First-principles data

Task: estimate the r2SCAN+rVV10 result for monoclinic K3IrCl6 [P21/c, No. 14].
Answer: cohesive energy including spin-orbit coupling 3.45 eV atom⁻¹

Task: estimate the r2SCAN+rVV10 result for trigonal IrSF [P3m1, No. 156].
Answer: cohesive energy including spin-orbit coupling 4.57 eV atom⁻¹

Task: estimate the r2SCAN result for triclinic Hf2ON2 [P1, No. 1].
Answer: cohesive energy including spin-orbit coupling 7.35 eV atom⁻¹

Q: What does r2SCAN give for rhombohedral Li3Y3HfS8 [R-3m, No. 166]?
A: The cohesive energy including spin-orbit coupling is 5.16 eV atom⁻¹.

Task: estimate the r2SCAN result for rhombohedral MgCr2HfS6 [R3, No. 146].
Answer: cohesive energy including spin-orbit coupling 4.55 eV atom⁻¹

Q: What does r2SCAN+rVV10 give for MgHfCl6 [P-31c]?
A: The cohesive energy including spin-orbit coupling is 4.18 eV atom⁻¹.

Q: What does r2SCAN+rVV10 give for monoclinic potassium hexachlorohafnate (K2HfCl6) [P21/c, No. 14]?
A: The cohesive energy including spin-orbit coupling is 4.08 eV atom⁻¹.

Q: What does r2SCAN+rVV10 give for XeNO3F [P21/c]?
A: The cohesive energy including spin-orbit coupling is 2.60 eV atom⁻¹.

Q: What does r2SCAN+rVV10 give for rhombohedral ordered Hf0.75Ti0.25S2 [R-3m, No. 166]?
A: The cohesive energy including spin-orbit coupling is 5.74 eV atom⁻¹.

Task: estimate the r2SCAN result for rhombohedral Ca3Zr3WN8 [R-3m, No. 166].
Answer: cohesive energy including spin-orbit coupling 6.07 eV atom⁻¹

Q: What does r2SCAN give for rhombohedral HfTa(PO4)3 [R3c, No. 161]?
A: The cohesive energy including spin-orbit coupling is 6.26 eV atom⁻¹.

Q: What does r2SCAN give for monoclinic WNiRh6 [C2/m, No. 12]?
A: The cohesive energy including spin-orbit coupling is 5.55 eV atom⁻¹.

Task: estimate the r2SCAN result for monoclinic KCoIrS3 [P21/m, No. 11].
Answer: cohesive energy including spin-orbit coupling 4.18 eV atom⁻¹

Task: estimate the r2SCAN result for trigonal Na2Li2OsO6 [P-31m, No. 162].
Answer: cohesive energy including spin-orbit coupling 4.35 eV atom⁻¹

Task: estimate the r2SCAN result for tetragonal NaTaO3 [P4/mbm].
Answer: cohesive energy including spin-orbit coupling 6.31 eV atom⁻¹

Q: What does r2SCAN give for orthorhombic NaPtAlO4 [Imma, No. 74]?
A: The cohesive energy including spin-orbit coupling is 4.93 eV atom⁻¹.

Q: What does r2SCAN+rVV10 give for triclinic C14H8Mn2N12W [P-1, No. 2]?
A: The cohesive energy including spin-orbit coupling is 5.33 eV atom⁻¹.

Task: estimate the r2SCAN result for cubic CaPtZn4 [F-43m, No. 216].
Answer: cohesive energy including spin-orbit coupling 2.64 eV atom⁻¹

Q: What does r2SCAN give for rhombohedral potassium hexafluoroiridate(V) (KIrF6) [R-3, No. 148]?
A: The cohesive energy including spin-orbit coupling is 3.73 eV atom⁻¹.

Task: estimate the r2SCAN result for KY2OsO6 [P21/c].
Answer: cohesive energy including spin-orbit coupling 5.93 eV atom⁻¹

Task: estimate the r2SCAN result for tetragonal TaNi4 [I4/m, No. 87].
Answer: cohesive energy including spin-orbit coupling 5.38 eV atom⁻¹

Q: What does r2SCAN+rVV10 give for monoclinic C6H16Cl6HfN2S2 [P21/c, No. 14]?
A: The cohesive energy including spin-orbit coupling is 3.99 eV atom⁻¹.

Task: estimate the r2SCAN result for LaRhIrO6 [P-31c].
Answer: cohesive energy including spin-orbit coupling 5.31 eV atom⁻¹

Task: estimate the r2SCAN+rVV10 result for rhombohedral sodium hexachlorohafnate (Na2HfCl6) [R-3, No. 148].
Answer: cohesive energy including spin-orbit coupling 3.99 eV atom⁻¹